Calculated properties

At the r2SCAN meta-GGA level, the ZrTa2WC4(11-20) surface (R3m) (film thickness 4.7 Å) shows a calculated band gap E_g of 0.00 eV. At the HSE06 hybrid DFT level, the (001) surface of BaNiGe (Cmce) (15.4 Å film) shows a calculated band gap E_g of 0.00 eV. At the r2SCAN meta-GGA level, ordered ZnSi0.5Ge0.5P1.5Sb0.5 (P1) shows a calculated band gap E_g of 1.05 eV. According to HSE06+D3, a sheet of SrS2O6 (R3) (1 layer) has a calculated band gap E_g of 7.33 eV. According to GGA-PBEsol, the AuCrTe2(11-20) surface (R-3m) (film thickness 9.9 Å) has a calculated band gap E_g of 0.00 eV. At the BLYP level, the (11-20) surface of V2CoNi2Si4 (P3m1) (3.8 Å film) shows a calculated band gap E_g of 0.00 eV. At the HSE06 hybrid DFT level, the (10-11) surface of Nb7Rh6 (R-3m) (4.4 Å film) shows a calculated band gap E_g of 0.00 eV. According to r2SCAN meta-GGA, the CoAg2Al2(100) surface (I4mm) (film thickness 11.8 Å) has a calculated band gap E_g of 0.00 eV. At the HSE06 hybrid DFT level, Zr4Rh3Co (Pm) shows a calculated band gap E_g of 0.00 eV. According to HSE06 hybrid DFT, the AuZnGe(110) surface (F-43m) (film thickness 6.4 Å) has a calculated band gap E_g of 0.00 eV. According to N12, ordered Sb2Se1.25S0.25Te1.5 (Cm) has a calculated band gap E_g of 0.23 eV. According to HSE06+D3(BJ), an ultrathin sheet of CrTe2I (C2/m) (2L) has a calculated band gap E_g of 1.16 eV. According to HISS, the CaCu9Cd2(100) surface (P4/mbm) (film thickness 4.1 Å) has a calculated band gap E_g of 0.00 eV. At the PBEsol+DMFT level, Co3NiCu3 (Imm2) shows a calculated band gap E_g of 0.00 eV. At the rMS-RPBEl level, ordered Cs0.5Rb0.5Na2P (Pmm2) shows a calculated band gap E_g of 0.74 eV. According to r2SCAN meta-GGA, the (001) surface of Zr3Al2O (P4132) (5.5 Å film) (remark: doubtful: the gap is so narrow that the bands may be crossed or inverted) has a calculated band gap E_g of 0.05 eV.